First-principles data

We ran HSE on Nb2Ru6B (Fm-3m, cubic) and found that its atomic volume is 13.5 A^3/atom.
When Ti2WNi (P4/mmm, tetragonal) is calculated with EAM (force field), the atomic volume is 15.6 A^3/atom.